First-principles data

non-crystalline Ga₂O₃, O atom (bonded to 3 Ga; 3.70 Å from the defect) at interstitial H (charge -1; as a hydroxyl; nearest metals Ga at 2.4 Å, Ga at 2.4 Å, Ga at 2.9 Å, Ga at 3.3 Å and Ga at 3.4 Å) / LAK on r²SCAN geometries (remark: such values missed their lab check; a learned potential made the glass; metals trap two of the electrons; includes a lasting rearrangement of the glass) / quadrupole coupling C_Q of ¹⁷O: 5.60 MHz